Simulation summary

At the DD-r²SCANH level, monoclinic KClO3 (P21/m) shows an excess of the least direct gap over the band gap by DD-r2SCANH of 0.00 eV.
At the DD-r²SCANH level, MgAlSiN3 (P21) shows an excess of the least direct gap over the band gap by DD-r2SCANH of 0.27 eV.
At the DD-r²SCANH with spin-orbit coupling level, LuO₆PbSrTa (R3) shows an excess of the least direct gap over the band gap by DD-r2SCANH of 0.09 eV.
According to DD-r²SCANH with spin-orbit coupling, Al₂PbTe₄ (I422) has an excess of the least direct gap over the band gap by DD-r2SCANH of 0.07 eV.
According to DD-r²SCANH with spin-orbit coupling, strontium thorate (Pnma) has an excess of the least direct gap over the band gap by DD-r2SCANH of 0.00 eV.
At the DD-r²SCANH level, Al₃BO₆ (P2₁) shows an excess of the least direct gap over the band gap by DD-r2SCANH of 0.07 eV.
At the DD-r²SCANH level, potassium tetrafluoroborate (P4/n) shows an excess of the least direct gap over the band gap by DD-r2SCANH of 0.18 eV.
According to DD-r²SCANH, wurtzite beryllium oxide has an excess of the least direct gap over the band gap by DD-r2SCANH of 0.00 eV.